First-principles data

crystal; space group; system; method; remark; result
cubic diamond (carbon); -; Si_C–Al_C center, charge +1, atom: Al with 9 C at 1.78 to 2.17 Å and 1 Si at 2.22 Å, part of the defect; r²SCAN ΔSCF; "such values missed their lab check, which had only other elements; one k-point can split like atoms by about 0.3 eV"; "core-level Al 2p binding-energy shift (relative to Al on C's site at charge -1) 5.27 eV; initial-state part of the Al 2p shift (relative to Al on C's site at charge -1) 5.25 eV; final-state (screening) part of the Al 2p shift (relative to Al on C's site at charge -1) 0.02 eV"
interstitial-type O defect near the boundary of non-crystalline Al₂O₃ on non-crystalline InGaZn₄O₇; -; a-InGaZn₄O₇ at 6.7 Å from interface 1, charge state +2: 2 O, charge state -2: 1 Ga + 1 In + 2 Zn; HSE06; one site in one model; "net spin moment (charge state +1) 1 μB; length of the O atom's shortest bond, to O (charge state +1) 1.310 Å; intrinsic atomic orbital (IAO) charge of the O atom (charge state +1) -0.25 e; largest Hirshfeld spin of one atom, on O (charge state +1) 0.54 μB"
fluorine diffusion along the CSL heterointerface of Rh(111) and N-terminated TaN(0001) in the WC structure; -; lattices matched 16:13 by surface cells, in-plane rotation 13.9°, TaN lattice strained to fit by 1.5% and 1.5%; r²SCAN; "this method missed its lab check; an idealized interface; some host atoms leave their sites in the lowest form; the defect probably lies lower away from the interface"; "migration barrier of the interstitial F (along [-101]) 0.89 eV; migration barrier of the interstitial F (along [1-21]) 0.89 eV"
pristine Mo(110); -; "N atom (bonded to 2 C and Mo, and to Mo of the surface; one of 2 alike) of intact adsorbed Mo(NtBu)2(NMe2)2, at a coverage of 0.65/nm²"; r²SCAN+rVV10; at best metastable, as a reacted form is lower; "shortest bond length N-C 1.45 Å; longest bond length N-C 1.46 Å; bond length N-Mo 2.19 Å; bond length N-Mo (to the surface) 2.20 Å; height above the adsorbate-free surface's top heavy atom 2.2 Å"
silica; P4₁2₁2; α-cristobalite type, uniaxial-stress tension in the [001] direction, remaining stresses relaxed; RPBE; -; "true tensile stress (at 1% tensile strain) 0.49 GPa; true tensile stress (at 2.5% tensile strain) 1.25 GPa"
non-crystalline In–Ga–Zn oxide with [In]:[Ga]:[Zn] = 2:3:1; -; Zn atom (bonded to 4 O at 1.91 to 2.04 Å), quenched structure 4, no defects; LAK on r²SCAN geometries; "such values missed their lab check; a learned potential made the glass"; quadrupole coupling C_Q of ⁶⁷Zn 20.4 MHz
transition state in the aqueous oxidation of the Si-Si bond of SiH2-Si on an edge of a ten-atom cage cut from silicon and capped with H, as on a (100) face (a cluster model of silicon) by H2O2 with HF; -; "3 further explicit waters, etchant at 1 mol/L, its parts already together, one-step oxidation; at this point: 2 Si-O bonds form, Si-Si breaks, O-O breaks and 4 H transfers"; B3LYP-D4/C-PCM; -; "Si-Si distance (bond to the leaving group) 2.475 Å; magnitude of the imaginary frequency 513 cm-1; Si-O distance (forming bond) 1.819 Å; angle between the forming bond and the bond to the leaving group 71 degrees"
glassy GeSe₂; -; one NH3 molecule, in the limiting constriction of one cell, whose centre lies 2.26 Å from the nearest atom of the undistorted network, shortest contact 2.66 Å for H···Se; r²SCAN on r²SCAN+rVV10 geometries; "not checked against measurements; a learned potential made the glass; one of the path's saddles is unconfirmed, so the barrier may be too low; a lower path may be missing"; "barrier to permeation (highest point of the easiest path through the glass, relative to the free gas) 0.54 eV; barrier to diffusion (highest point of the easiest path through the glass, relative to the lowest site) 1.11 eV"
substitutional F on the N site near the interface of Al₂O₃ on GaN(0001); -; 6.2 Å from the Al₂O₃/Ga-face GaN(0001) interface (interface 1), on the GaN side; HSE06; "one site in one model; this method missed its lab check"; transition level above valence band of GaN (+2/0) 2.62 eV
lone Al adatom on free-standing phosphorene-like (puckered) monolayer SnS; -; -; HSE06; "the defect holds the carrier little better than the perfect sheet does; the same atoms are lower as another defect; an unsure charge correction; such values missed their lab check"; "transition level above valence band (-1/-2) 2.60 eV; transition level below conduction band (-1/-2) -0.37 eV; transition level relative to the vacuum level (-1/-2) -2.61 eV"
amorphous InGaZnO₄ with a low mass density of 5.24 g cm⁻³; -; "O atom (bonded to 1 In and 2 Ga; 2.81 Å from the defect) at an O vacancy with one H 2.8 Å away (charge -1; as H on metal; the missing O was bonded to 2 Ga and 2 Zn; the metals nearest to the vacant site are Ga at 1.5 Å, Ga at 1.6 Å, Zn at 2.5 Å, Zn at 2.8 Å and Ga at 3.6 Å)"; r²SCAN; "such values missed their lab check; a learned potential made the glass; metals trap two of the electrons, and in HSE06 such forms are almost never as stable as charge +1"; "quadrupole coupling C_Q of ¹⁷O 4.41 MHz; field-gradient asymmetry η 0.49"
beta-Si₃N₄ (0001) (clean surface); -; C atom (bonded to H and 2 C) of intact adsorbed Pt(MeCp)Me3, at a coverage of 0.67/nm²; r²SCAN on r²SCAN+rVV10 geometries; "the surface is metastable, as it has a lower form; partly dissociated, with a bond stretched by over 18%; at best metastable, as a reacted form is lower"; "Bader charge of C (ground state) -0.06 e; Bader charge of C (with the core hole, counting its charge) -1.21 e; adsorbate's gain of Bader electrons with the core hole (which overstates the charge transfer) 0.19"
perovskite BaZrO3 with 1 Ga for Zr and 1 F for O in 8 formula units; -; lowest arrangement found, stress-free, space group P1, pseudocubic axes a ≤ b ≤ c, single domain at 0 K and fixed strain; LDA; "not checked against measurements; functionals disagree on whether it's polar; the cell is polar, so this may be a frozen ferroelectric's response; its symmetry isn't settled"; "permittivity between fields of ±1 MV/cm (along c) 44.9; polarization induced by 1 MV/cm (along c, in the stiffer sense) 3.86 μC/cm²; energy density stored at 1 MV/cm (along c, in the stiffer sense) 1.91 J/cm³; polarization induced by 1 MV/cm (along c, in the softer sense) 3.92 μC/cm²; energy density stored at 1 MV/cm (along c, in the softer sense) 1.96 J/cm³"
gas-phase conversion of BCl(OH)₂ to B(OH)₃ via protonolysis by H₂O with release of HCl; -; -; ωB97X-D3(BJ); -; "B-Cl distance (reacting bond in the first reactant) 1.79 Å; B-Cl Mayer bond order (reacting bond in the first reactant) 1.18; Hirshfeld charge on the B in the first reactant 0.27 e; H-O distance (reacting bond in the second reactant) 0.96 Å; H-O Mayer bond order (reacting bond in the second reactant) 1.00"
gas-phase conversion of RhF₅I to RhF₄I₂ via protonolysis by HI with release of HF; -; -; ωB97X-D3(BJ); a species has a lower, rearranged form; "Rh-I distance (new bond in the first product) 2.57 Å; Rh-I Mayer bond order (new bond in the first product) 0.69; Hirshfeld charge on the Rh in the first product 0.55 e"
clean 2×1-reconstructed Si₀.₅Ge₀.₅(001) surface; -; band of the symmetric B-H stretch of BH2 bonded to Si (one mode per cell) at the reacting site after the step BH3(g) → BH2* + H* (at the two atoms of one dimer (bare Si and bare Si)), cell covering 2.5 square nanometres; rev-vdW-DF2; the product may have lower forms; harmonic wavenumber 2493 cm-1
hydroxylated anatase TiO2(001), with 4.7 terminal OH per nm²; -; "C atom (bonded to H and 2 N; C-N 1.33 Å) of intact adsorbed 1,2,4-triazole, coverage 0.78 per nm²"; PBEsol ΔSCF on r²SCAN+rVV10 geometries; the real surface's full reconstruction is left out; core-level C 1s binding energy (from the vacuum level of the adsorbate-free surface, calibrated to one measured line) 292.29 eV
V_P near the interface of pseudomorphic In₀.₅Ga₀.₅As on InP(001); -; d = 2.3 Å from interface 1 into InP, NN: 4 In; r²SCAN; "one site in one model; shallow levels aren't counted"; stable charge across the gap of In0.5Ga0.5As 1 e
tantalum diboride; P6/mmm; point defect Cd_Ta; r²SCAN; -; "Bader charge of Cd 0.90 e; magnetic moment of Cd 0 μB; relaxation volume 4.5 Å³; shortest Cd-B distance 2.47 Å; shortest Cd-Ta distance 3.09 Å"
extra Ni atom in amorphous SiOₓ with x = 1.5; -; ground-state site in each structural model, averaged over models; HSE06 on r²SCAN geometries; "not checked against measurements; the glass is a bond-switching model"; transition level above valence band (0/-1) 3.11 eV
H₃O⁺-assisted cleavage of the Ga–N bond by HF in water for the GaF₂(H₂O)-NHGa(OH)₂(H₂O) cluster model of GaN; -; with 3 extra waters treated explicitly, 1 mol L⁻¹ preassembled etchant, metal first coordinates the incoming group; PBE0-D3(BJ)/SMD//B3LYP-D4; "this method missed its lab check; includes the metal's uptake of water; the metal may hold too few waters; forms with a further bridge, which can be much lower, were left out"; "Gibbs energy of the reactant complex relative to the separated reactants (25 °C) -32.8 kJ/mol; Gibbs energy of the first transition state relative to the separated reactants (Ga-F forms and H transfer, 25 °C) -21.4 kJ/mol; Gibbs energy of the intermediate relative to the separated reactants (with the bond whole and a new group other than water on the metal, 25 °C) -40.5 kJ/mol; Gibbs energy of the second transition state relative to the separated reactants (Ga-N breaks and H transfer, 25 °C) 26.3 kJ/mol; Gibbs energy of the product complex relative to the separated reactants (25 °C) -65.8 kJ/mol"
aqueous-phase scission of the tungsten–oxygen bond in WO₂(OH)-OWO₂OH (a molecular model for WO₃) by H₃PO₄; -; 2 additional explicit water molecules, 1 M etchant, pathway in which the metal first binds the incoming group; r²SCAN-D4/SMD//B3LYP-D4; "this method missed its lab check; the change with temperature is unreliable; the metal has fewer neighbors than in many solids, so may react far more easily than its film; the metal may hold too few waters; ωB97M-V's barriers on metals are below measured ones; forms with a further bridge, which can be much lower, were left out"; "log10 of the Eyring rate per bond in s⁻¹ (80 °C, 1 mol/L of etchant) 7.9; log10 of the Eyring rate per bond in s⁻¹ (160 °C, 1 mol/L of etchant) 8.8"
clean Si(001)-2×1; -; band of the Ge-Si stretch of SiH2 bonded to Cl and Ge (one mode per cell) at the reacting site after the step SiH3Cl(g) → SiH2Cl* + H* (at neighbouring atoms of two dimers in one row (bare Si and bare Ge)), 2.4 nm² cell; r²SCAN+rVV10; the product may have lower forms; "mean length of the stretching bonds 2.367 Å; Cartesian force constant between the bond's two atoms (along the bond) 8.9 eV/Å²"
GaN(101̄0) with one OH on each top Ga and one H on each top N, after adsorption of 6.1 HCl per nm²; -; reaction HCl(g) → HCl(surface, split or whole), simulation cell with a 0.99 nm² cross-section parallel to the surface; rev-vdW-DF2//r²SCAN+rVV10; "not checked against measurements; a rebuilt layer, which a real surface needn't reach"; "mean reaction energy (from zero up to this coverage) -1.00 eV; mean reaction energy (from 4.1 per nm² up to this coverage) -0.84 eV"